H3 Mg3 P1 (Pm-3m, #221) by WC -> electron band mass 0.28 m₀
ordered W0.25Mo0.75Te2 (Imm2, #44), -2.4% biaxial strain in the (001) plane by rev-vdW-DF2 -> volume per atom 24 A^3/atom
Ge6 Si5 Sn1 (Pm, #6) by DFT (PBE) -> formation energy from the elements 0.1 eV per atom
Mo1 Se1 Te1 (P-3m1, #164), +2% biaxial strain in the (0001) plane by GW (G0W0@PBE) (remark: doubtful) -> calculated smallest valence-to-conduction band gap at the same k-point 1.422 eV
Mo1 Re1 S4 (P-6m2, #187) by rVV10 -> mass density 6.138 g/cm^3, avg. NN distance rNN 2.431 angstrom, a 3.240 angstrom, c lattice constant 12.21 angstrom, average distance from the S site to its 3 nearest neighbors 2.431 angstrom
ordered Pb3Hg0.5Zn0.5Se4 (P2/m, #10), +2.4% biaxial strain in the (001) plane by HSE06@PBE -> calculated band gap 1.3 eV
B4 Co1 Fe3 (Pm, #6), -2.4% biaxial strain in the (010) plane by MACE-MPA-0 (machine-learned potential) -> ΔE vs. the undeformed cell 9.737 meV atom⁻¹, average in-plane stress (σxx + σyy)/2 (tensile > 0) -8.883 GPa
Br4 Mg1 Mn1, sheet by HSE03 -> calculated band gap 4.1 eV
cubic BaFeO3 (Pm-3m, #221) by MS2 (remark: doubtful: the k-mesh, or the interpolation on it, may be too coarse) -> max. atomic spin moment ms 2.959 Bohr magnetons
As1 Cr2 Ga1 (P2_1, #4), +6.75% shear strain between [100] and [010] by PET-OMat-S (machine-learned potential) -> ΔE vs. the undeformed cell 15.97 meV atom⁻¹, shear stress 5.144 GPa
Te4 Zr3 (R-3m, #166) by rev-vdW-DF2 -> mass density 6.613 g/cm^3, avg. NN distance rNN 2.867 angstrom, a 3.803 angstrom, c lattice constant 47.16 angstrom, average distance from the Zr site to its 6 nearest neighbors 2.976 angstrom
Sc3GaAl4N8 (R-3m) by rev-vdW-DF2 (remark: doubtful: it includes the strain energy of another functional's geometry) -> formation energy from the elements -1.5 eV per atom
CsCl-type SrCd by DFT (PBE) -> mass density 4.990 g/cm^3, avg. NN distance rNN 3.510 angstrom, a 4.053 angstrom, average distance from the Sr site to its 8 nearest neighbors 3.510 angstrom [expt.: a = 4.003 Å (cubic)]
C1 Ge1 Sn1 Ta1 (P3m1, #156) by DFT (PBE) -> mass density 8.552 g/cm^3, avg. NN distance rNN 2.232 angstrom, a 3.357 angstrom, c lattice constant 7.644 angstrom, Ta-site bond distance averaged over the first neighbor shell 2.035 angstrom
cesium hexafluorobismuthate (R-3, #148), -1% biaxial strain in the (0001) plane by DFT (PBE) -> ΔE vs. the undeformed cell 0.876 meV atom⁻¹, average in-plane stress (σxx + σyy)/2 (tensile > 0) -0.254 GPa
Ge2Ga2Te5 (R3m) by rev-vdW-DF2 -> volume per atom 27 A^3/atom
C2 N1 Nb1 W2 (P3m1, #156), +3% biaxial strain in the (0001) plane by DFT-LDA -> mean density of states in a window of roughly ±0.2 eV centred on EF 0.256 states/eV per atom, ΔE vs. the undeformed cell 46.85 meV atom⁻¹, average in-plane stress (σxx + σyy)/2 (tensile > 0) 23.12 GPa
Co1 Ni1 Pt1 (Imm2, #44) by DFT (PBEsol) -> distance from Ni to its farthest first-shell neighbor 2.659 angstrom
ordered Ge0.25Si0.75 (Imm2, #44), +1.5% biaxial strain in the (010) plane by DFT (PBEsol) -> volume per atom 21 A^3/atom
YScB2S6 (R-3) by PET-OMat-S+D3(BJ) (machine-learned potential) -> formation energy from the elements -1.2 eV per atom
ordered Mg0.5Zn0.5Si2O5 (Amm2, #38) by r2SCAN meta-GGA -> calculated smallest valence-to-conduction band gap at the same k-point 5.339 eV
Hf1 N1 Pb1 Sb1 (P3m1, #156) by HSE06 hybrid DFT -> calculated band gap 0.0 eV
O6 Sb1 Sn2 V1 (Pmm2, #25) by SevenNet-0 (machine-learned potential) (remark: doubtful: it relaxed to a cell whose proportions differ from the given one's by over 8%) -> lowest q = 0 optical phonon frequency ν_opt (minus sign if imaginary) -297.6 cm⁻¹
Bi1 O2 Y2 (I4/mmm, #139), +1.5% biaxial strain in the (001) plane, other dimensions held by PET-OMAD-S (machine-learned potential) -> lowest q = 0 optical phonon frequency ν_opt (minus sign if imaginary) 52.63 cm⁻¹
C1 Ge1 Sn6 (Cm, #8) by DFT (PBEsol) -> volume per atom 28 A^3/atom
Mo1 S6 W2 (P3m1, #156), -3% biaxial strain in the (0001) plane by GFN1-xTB (tight binding) (remark: doubtful: it relaxed to a cell whose proportions differ from the given one's by over 8%) -> calculated band gap 1.3 eV
Cr1 F2 O3 V1 (Cmcm, #63) by PBE+U -> formation energy from the elements -2.6 eV per atom
tantalum diarsenide (P6_222, #180) by RPBE -> volume per atom 17 A^3/atom
ordered Mg0.75Zn0.25S (Pm-3m, #221) by r2SCAN meta-GGA (remark: without LO-TO splitting) -> ω_max(Γ) 316 cm⁻¹
Ge4 Si3 Ta1 (P-43m, #215) by DFT-LDA -> mean density of states in a window of roughly ±0.2 eV centred on EF 0.451 states/eV per atom
PbZrO3 (P4mm), +2% biaxial strain in the (001) plane by DFT (PBEsol) (remark: doubtful) -> ΔE vs. the undeformed cell 7.628 meV atom⁻¹
Hf1 O8 Si1 Sn2 (Pm, #6) by DFT (PBEsol) -> orientationally averaged effective hole mass (harmonic average) 1.682 m₀